DFT results

According to r2SCAN+rVV10, the reaction O-H* + Ta(NtBu)(NEt2)3 → O-Ta(NtBu)(NEt2)2* + HNEt2 (first ligand exchange) on amorphous HfO2 with a surface OH concentration of 6.7 per nm² (1.19 nm² supercell) (remark: this method missed its lab check on barriers; a barrierless path may exist; one patch of a glass that a learned potential made; other bonds change too) has an overall barrier (largest rise from any state to a later one, desorption included) of 0.73 eV.